Computed values

[r²SCAN+rVV10] tetragonal P42/nmc ZrO2 with Sc substituting 6.25% of the cation sites and H substituting 3.12% of the anion sites, 0 GPa, Zr30Sc2O62H2 quasirandom supercell, single configuration: effective coordination number of H = 2.5, mean bond length of H = 2.126 Å
[r²SCAN+rVV10] polar orthorhombic (Pca21) ZrO2 with Al on 6.25% of the cation sites and H on 3.12% of the anion sites, 0 GPa, Zr30Al2O62H2 quasirandom supercell, single configuration: effective coordination number of H = 2.9, mean bond length of H = 2.048 Å
[r²SCAN+rVV10] P21/c monoclinic HfO2 with cation-site Sc (6.25%) and anion-site H (3.12%), 0 GPa, Hf30Sc2O62H2 quasirandom supercell, single configuration: effective coordination number of H = 2.9, mean bond length of H = 2.125 Å